Calculated properties

At the RPBE//rev-vdW-DF2 level, the reaction NH2* + O* → NH* + OH* on Al-terminated NiAl(100) shows an Ea relative to separately adsorbed reactants of 1.38 eV.
According to r²SCAN+rVV10//rev-vdW-DF2, the reaction Rh(CH2CHCHCH2)(Cp)* + O* → Rh(CH2CHCCH2)(Cp)* + OH* on Rh(211) precovered with 7.9 O per nm² (cell cross-section 1.78 nm^2) (remark: the same calculation in rev-vdW-DF2 missed its lab check on clean surfaces' barriers; the layer rearranges into a higher form than its reference, and a lower one may exist; the barrier may be too high, as the path starts above the reactants' lowest state; the slab's lower magnetic state isn't used) has an Ea relative to separately adsorbed reactants of 1.59 eV.
According to RPBE//rev-vdW-DF2, the reaction Si3H8* + Cl* → SiH3SiH2SiH2* + HCl* on Ru/Si-terminated CsCl-type RuSi(110) precovered with 7.2 Cl per nm² (cell cross-section 0.97 nm^2) (remark: the surface itself rearranges; the layer rearranges into a higher form than its reference, and a lower one may exist; it may split as it lands; the barrier may be too high, as the path starts above the reactants' lowest state; the barrier may be too low, as DFT didn't follow the whole path) has an Ea relative to separately adsorbed reactants of 2.19 eV.
According to r²SCAN+rVV10//rev-vdW-DF2, the reaction Ru(C6H6)(chd)* + O* → Ru(C6H6)* + cyclo[CH(O)CH2CH2CHCHCH]* on Ru(10-11) (chd: 1,3-cyclohexadiene) (remark: the same calculation in rev-vdW-DF2 missed its lab check; the path may rise further; only an estimate, as no saddle converged) has an Ea relative to separately adsorbed reactants of 1.57 eV.
At the rev-vdW-DF2 level, the reaction Ta(CH3)3Cl2* + H* → Ta(CH3)3Cl* + HCl* on N-terminated ε-TaN(10-11) (remark: this method missed its lab check; a much lower path may exist; only an estimate, as no saddle converged; a reactant or product has no intact minimum) shows an Ea relative to separately adsorbed reactants of 2.69 eV.
At the r²SCAN+rVV10//rev-vdW-DF2 level, the reaction Mo((CH3)3CN)2Cl2* + Si* → Mo((CH3)3CN)2Cl* + SiCl* on Mo(110) precovered with 11.4 Si per nm² (cell cross-section 1.75 nm^2) (remark: the same calculation in rev-vdW-DF2 missed its lab check on clean surfaces' barriers; the surface itself rearranges; an adsorbed state may be short-lived) shows an Ea relative to separately adsorbed reactants of 0.62 eV.
According to rev-vdW-DF2, the reaction ZrBr4* + Al* → ZrBr3* + AlBr* on Al-terminated D023-ZrAl3(110) (remark: this method missed its lab check; the saddle is only one stage's, and another may be higher; the barrier may be too low, as DFT didn't follow the whole path; DFT didn't follow the whole path) has an Ea relative to separately adsorbed reactants of 0.91 eV.
According to RPBE//rev-vdW-DF2, the CHCHCHCHCCH* + O* → CHCHCCHCCH* + OH* step on the (100) surface of Ir has an Ea relative to separately adsorbed reactants of 1.40 eV.
According to RPBE//rev-vdW-DF2, the reaction HfBr4* + SiH3* → HfBr3* + SiH3Br* on Si-terminated HfSi(210) (axes b < c < a) (remark: close to its periodic image, so may depend on the cell's size; a lower minimum lies just before the saddle) has an Ea relative to separately adsorbed reactants of 1.27 eV.
At the RPBE//rev-vdW-DF2 level, the reaction Zr(CH3)* + H* → Zr* + CH4* on Si-terminated ZrSi2(021) (axes c < a < b) (remark: only an estimate, as no saddle converged) shows an Ea relative to separately adsorbed reactants of 0.98 eV.
At the RPBE//rev-vdW-DF2 level, the reaction between adsorbed Ru(CH3CH(CH2)CH3)Cl(CO)3 and adsorbed atomic hydrogen giving adsorbed RuCl(CO)3 and CH3CH(CH3)CH3 on the (110) surface of RuAl terminated by aluminum and ruthenium (remark: a ligand is bound by another atom than usual; a much lower path may exist) shows an Ea relative to separately adsorbed reactants of 1.56 eV.
At the r²SCAN+rVV10//rev-vdW-DF2 level, the reaction CCHCH2CHCCHCHC* + O* → CCHCHCHCCHCHC* + OH* on Pt(111) (remark: the same calculation in rev-vdW-DF2 missed its lab check) shows an Ea relative to separately adsorbed reactants of 1.82 eV.
According to optB88-vdW//rev-vdW-DF2, the reaction TiCpCl3* + SiH3* → TiCpCl2* + SiH3Cl* on Si/Ti-terminated Ti5Si3(0001) (remark: the same calculation in rev-vdW-DF2 missed its lab check; the program warned about an electronic state) has an Ea relative to separately adsorbed reactants of 2.13 eV.
At the rev-vdW-DF2 level, Al(CH3CH(CH2)CH3)2(ads) + CuI(ads) → Al(CH3CH(CH2)CH3)2I(ads) + Cu(ads) on θ-CuAl2(101) with mixed Al/Cu termination (remark: this method missed its lab check; only an estimate, as no saddle converged) shows an Ea relative to separately adsorbed reactants of 0.24 eV.
At the optB88-vdW//rev-vdW-DF2 level, the surface reaction between NiCl2* and Si(CH3)3* giving NiCl* and SiCl(CH3)3* on nickel (111) (remark: the same calculation in rev-vdW-DF2 missed its lab check; only an estimate, as no saddle converged) shows an Ea relative to separately adsorbed reactants of 1.52 eV.
According to rev-vdW-DF2, the reaction Co(iPr-amd)2* + O* → Co(CH3CH(CH2)NC(CH3)NCH(CH3)CH3)(iPr-amd)* + OH* on Co(0001) (iPr-amd: N,N'-diisopropylacetamidinate) (remark: this method missed its lab check) has an Ea relative to separately adsorbed reactants of 1.09 eV.
At the r²SCAN+rVV10//rev-vdW-DF2 level, the reaction between surface-bound AlCl and H that leaves Al and HCl adsorbed on a Ni2Al3(10-11) surface terminated by aluminum (remark: the same calculation in rev-vdW-DF2 missed its lab check; probably too high; only an estimate, as no saddle converged) shows an Ea relative to separately adsorbed reactants of 2.46 eV.